DFT results

acetic acid adsorbed on bare anatase TiO2(001), coverage 0.78 per nm², reacted: split into C2H3O2 (on Ti) and H (on O), 1 O-H bond opened / rev-vdW-DF2//r2SCAN+rVV10 (remark: the real surface's reconstruction is left out; the surface is metastable, as it has a lower form; other products may be lower) / reactive adsorption energy from the gas (negative if exothermic): -2.49 eV